Simulation summary

r²SCAN+rVV10 shifted to the HSE06 gap predicts that Li1 Sc1 Se1 Te1 in P3m1 has a long-wavelength limit of the optical refractive index n∞ of 2.62, an ε_inf of 6.84, a n at 589 nm of 3.00, a Δn(λ → ∞) of 0.284, an optical birefringence at 589 nm of 0.571 and an E_onset (direct absorption, α = 1/μm) of 2.36 eV.
r²SCAN shifted to the HSE06 gap gives Ba2 Re6 S11 in R-3c a long-wavelength limit of the optical refractive index n∞ of 3.10, an ε_inf of 9.59, a n at 589 nm of 3.59, a Δn(λ → ∞) of 0.174, an optical birefringence at 589 nm of 0.453 and an E_onset (direct absorption, α = 1/μm) of 2.15 eV.
r²SCAN shifted to the HSE06 gap predicts that Au1 Li10 N3 in P-6m2 has a long-wavelength limit of the optical refractive index n∞ of 2.92, an ε_inf of 8.52, a n at 589 nm of 3.03, a Δn(λ → ∞) of 0.326, an optical birefringence at 589 nm of 0.539 and an E_onset (direct absorption, α = 1/μm) of 1.09 eV.
r²SCAN shifted to the HSE06 gap+SOC predicts that As2 Au3 Na2 Rb1 in R-3m has a long-wavelength limit of the optical refractive index n∞ of 4.14, an ε_inf of 17.1, a n at 589 nm of 3.19, a Δn(λ → ∞) of 1.406, an optical birefringence at 589 nm of 1.331 and an E_onset (direct absorption, α = 1/μm) of 0.36 eV.
r²SCAN+U shifted to the HSE06 gap gives F6 Fe2 Zn1 in P42/mnm a long-wavelength limit of the optical refractive index n∞ of 1.54, an ε_inf of 2.37, a n at 589 nm of 1.55, a Δn(λ → ∞) of 0.013, an optical birefringence at 589 nm of 0.013 and an Abbe number of 63.
r²SCAN shifted to the HSE06 gap predicts that Ca3 Eu1 I2 N2 in P3m1 has a long-wavelength limit of the optical refractive index n∞ of 2.34, an ε_inf of 5.49, a n at 589 nm of 2.41, a Δn(λ → ∞) of 0.091, an optical birefringence at 589 nm of 0.064 and an E_onset (direct absorption, α = 1/μm) of 1.74 eV.
r²SCAN+U shifted to the HSE06 gap gives Bi4 Fe5 O15 Sr1 in P1 a long-wavelength limit of the optical refractive index n∞ of 2.54, an ε_inf of 6.47, a n at 589 nm of 2.17, a Δn(λ → ∞) of 0.329, an optical birefringence at 589 nm of 0.293 and an E_onset (direct absorption, α = 1/μm) of 1.18 eV.
r²SCAN shifted to the HSE06 gap predicts that cubic lanthanum oxide in Ia-3 has a long-wavelength limit of the optical refractive index n∞ of 1.94, an ε_inf of 3.78, a n at 589 nm of 1.98, an Abbe number of 36, an E_onset (direct absorption, α = 1/μm) of 5.24 eV and a calculated onset–gap separation (E_onset − E_gap) of 0.32 eV. When La2O3 (P-3m1) is measured, the refractive index is 1.89 (at 2000 nm) and the electronic permittivity is 4 (refractive index squared).
r²SCAN+rVV10 shifted to the HSE06 gap gives C24H20Cd2Cl2N12O2 in P-1 a long-wavelength limit of the optical refractive index n∞ of 1.85, an ε_inf of 3.41, a n at 589 nm of 1.94, a Δn(λ → ∞) of 0.439, an optical birefringence at 589 nm of 0.506 and an Abbe number of 9.7.
r²SCAN+rVV10 shifted to the HSE06 gap predicts that Na2Cu(C5O5)2·6H2O in P-1 has a long-wavelength limit of the optical refractive index n∞ of 1.85, an ε_inf of 3.42, a n at 589 nm of 1.98, a Δn(λ → ∞) of 0.580, an optical birefringence at 589 nm of 0.742 and an Abbe number of 7.0.
r²SCAN+rVV10 shifted to the HSE06 gap predicts that As1 Rb1 Sr1 in P4/nmm has a long-wavelength limit of the optical refractive index n∞ of 2.37, an ε_inf of 5.63, a n at 589 nm of 2.88, a Δn(λ → ∞) of 0.034, an optical birefringence at 589 nm of 0.098 and an E_onset (direct absorption, α = 1/μm) of 2.11 eV.
r²SCAN shifted to the HSE06 gap predicts that Pa2 S5 in C2/c has a long-wavelength limit of the optical refractive index n∞ of 3.52, an ε_inf of 12.4, a n at 589 nm of 4.52, a Δn(λ → ∞) of 0.270, an optical birefringence at 589 nm of 0.546 and an E_onset (direct absorption, α = 1/μm) of 1.16 eV.